YSc$_{3}$Al$_{3}$N$_{7}$ (yttrium scandium aluminum nitride) [No. 160], +3.6% biaxial strain in the (0001) plane
functional: WC
calculated minimum vertical band gap: 1.577 eV